Relaxed structures from a DFT study of the gas-phase abstraction Ta(CH3O)5 + CH3 → Ta(CH3O)4(HCHO) + CH4

They can include metastable forms and fragments. Learned potentials proposed many of the starting structures.

A free molecule (5 C, 14 H, 5 O and 1 Ta atoms, doublet), relaxed in ωB97X-D3(BJ):
25
pbc="F F F"
Ta 0.209 0.209 -0.038
C -2.356 0.64 1.665
H -3.06 0.491 0.837
H -2.681 1.047 2.628
O -1.057 0.73 1.367
C 1.893 -1.604 -1.986
H 1.377 -1.862 -2.928
H 1.796 -2.452 -1.285
H 2.961 -1.443 -2.208
O 1.341 -0.449 -1.421
C -0.123 -2.136 1.956
H -0.583 -3.11 1.717
H 0.734 -2.311 2.628
H -0.865 -1.51 2.478
O 0.318 -1.521 0.767
C 1.372 2.675 1.422
H 2.268 2.609 2.061
H 0.471 2.646 2.056
H 1.4 3.633 0.876
O 1.368 1.605 0.504
C -1.358 0.414 -2.671
H -2.075 -0.403 -2.862
H -1.762 1.341 -3.112
H -0.401 0.172 -3.163
O -1.186 0.589 -1.284

The reactants' complex (6 C, 18 H, 5 O and 1 Ta atoms, doublet), relaxed in ωB97X-D3(BJ):
30
pbc="F F F"
Ta 0.777 0.271 0.04
C -1.315 2.506 -0.075
H -0.791 2.958 0.784
H -2.287 2.114 0.273
H -1.504 3.288 -0.83
O -0.554 1.472 -0.655
C 3.538 0.584 -1.278
H 3.122 -0.017 -2.104
H 3.822 1.578 -1.662
H 4.441 0.087 -0.888
O 2.593 0.727 -0.241
C -0.021 0.952 3
H 0.585 1.429 3.789
H -0.151 -0.117 3.248
H -1.016 1.433 2.985
O 0.613 1.084 1.761
C 0.186 -2.716 0.481
H 0.712 -3.417 1.15
H -0.892 -2.955 0.504
H 0.557 -2.859 -0.548
O 0.396 -1.396 0.922
C -0.299 -0.866 -2.675
H 0.222 -1.011 -3.637
H -0.892 -1.774 -2.464
H -0.989 -0.008 -2.77
O 0.628 -0.628 -1.655
C -2.872 -0.683 0.637
H -3.937 -0.745 0.869
H -2.547 -0.421 -0.372
H -2.126 -0.872 1.411
